Mo<sub>3</sub>Rb<sub>2</sub>O<sub>10</sub> [C2/c] / r2SCANh / total (electronic + ionic) dielectric constant: 8
n = 2 Ruddlesden–Popper Ti<sub>2</sub>Sr<sub>3</sub>O<sub>7</sub> / DFT-r2SCAN / total (electronic + ionic) dielectric constant: 131; vs observed: static permittivity 58 (ceramic, microwave frequency)
MnCN2 [R-3m] / r2SCAN, with HSE06's ε∞ / total (electronic + ionic) dielectric constant: 11
HgNa<sub>2</sub>SiSe<sub>4</sub> [I-4] / r2SCANh / total (electronic + ionic) dielectric constant: 11
SnTi<sub>2</sub>O<sub>6</sub> [P-31m] / r2SCAN+rVV10 / total (electronic + ionic) dielectric constant: 41
Ba2Al6O11 [Pnnm] / PBE0 / total (electronic + ionic) dielectric constant: 10
ZnLuRbSe<sub>3</sub> [Cmcm] / r2SCANh / total (electronic + ionic) dielectric constant: 11
Ruddlesden-Popper Ba2PbO4 [I4/mmm] / r2SCAN0 / total (electronic + ionic) dielectric constant: 24
HfSnO4 [Cmmm] / DFT-r2SCAN / total (electronic + ionic) dielectric constant: 16
BaNa<sub>2</sub>GeTe<sub>4</sub> [I-42m] / DFT-HSE06 / total (electronic + ionic) dielectric constant: 13
Zn<sub>2</sub>SrO<sub>3</sub> [Cmc2<sub>1</sub>] / DFT-r2SCAN / total (electronic + ionic) dielectric constant: 10
GaGeO<sub>3</sub> [P-31m] / DFT-r2SCAN / total (electronic + ionic) dielectric constant: 9